Computed values

Compound & Functional & Remark & Result \\
\hline
Cmcm LaRh(010) on P63/mmc Co(10-10) & r2SCAN+rVV10 & - & work of separation 2.79 J/m2; d$_{min}$ (film–substrate) 2.54 Å; V$_{CPD}$ -2.02 eV \\
Si(100) (Fd$\bar{3}$m) on a Sr$_4$As$_2$O(001) (I4/mmm) substrate & r2SCAN+rVV10 & - & work of separation 1.20 J/m2; d$_{min}$ (film–substrate) 2.37 Å; dipole-induced potential shift at the interface 1.94 eV \\
LaBi(100) (Fm$\bar{3}$m) on an YSi$_2$(11$\bar{2}$0) (P6/mmm) substrate & r2SCAN+rVV10 & - & work of separation 0.94 J/m2; d$_{min}$ (film–substrate) 2.99 Å; V$_{CPD}$ 0.12 eV \\
I4/mcm CuAl2(211) on F-43m CdTe(110) & r2SCAN+rVV10 & this method failed a lab check: work of separation & work of separation 0.79 J/m2 \\
ScVO$_4$(100) (I4$_1$/amd) on an AgGaTe$_2$(101) (I$\bar{4}$2d) substrate & r2SCAN+rVV10 & - & work of separation 0.28 J/m2; d$_{min}$ (film–substrate) 1.96 Å; dipole-induced potential shift at the interface -0.16 eV \\
Pd(110) (Fm$\bar{3}$m) on a LaYO$_3$(100) (Pnma) substrate & r2SCAN+rVV10 & this method failed a lab check: work of separation & work of separation 1.62 J/m2 \\
interface between Mo(110) and Sr-ended SrHfO$_3$(101) & r2SCAN+rVV10 & this method failed a lab check: a work of adhesion's change between two substrates & work of separation 1.09 J/m2; work of adhesion W$_{ad}$ (at most 2γ_metal) 1.09 J/m2; Young's contact angle 133 ° \\
Zr(0001) (P6$_3$/mmc) on an AlB$_2$(10$\bar{1}$1) (P6/mmm) substrate & r2SCAN+rVV10 & - & work of separation 4.05 J/m2; d$_{min}$ (film–substrate) 2.34 Å; V$_{CPD}$ -0.08 eV \\
TaB$_2$(10$\bar{1}$1) (P6/mmm) on an Al(100) (Fm$\bar{3}$m) substrate & r2SCAN+rVV10 & - & work of separation 2.31 J/m2; d$_{min}$ (film–substrate) 2.17 Å; V$_{CPD}$ 0.16 eV \\
YH$_2$(111) (Fm$\bar{3}$m) on a ZrO$_2$(111) (Fm$\bar{3}$m) substrate & r2SCAN+rVV10 & this method failed a lab check: work of separation & work of separation 1.97 J/m2 \\
Ti(0001) (P6$_3$/mmc) on a NdPt$_2$(111) (Fd$\bar{3}$m) substrate & r2SCAN+rVV10 & - & work of separation 3.57 J/m2; d$_{min}$ (film–substrate) 2.44 Å; V$_{CPD}$ 0.49 eV \\
interface between W(110) and MoSi$_2$(001) & r2SCAN+rVV10 & - & work of separation 5.08 J/m2; work of adhesion W$_{ad}$ (at most 2γ_metal) 5.08 J/m2; Young's contact angle 73 °; separation between the metal and substrate slabs 2.01 Å \\